Task: estimate the r2SCAN, for the best-conducting or the mean polarisation result for LiMg2In [Fm-3m].
Answer: energy of the lowest plasmon for the best-conducting or the mean polarisation 11.33 eV

Task: estimate the r2SCAN, for the best-conducting or the mean polarisation result for RbMg2Sb2 [I4/mmm] (remark: above a zero of ε1 at 0.82 eV that is too damped to count).
Answer: energy of the lowest plasmon for the best-conducting or the mean polarisation 3.84 eV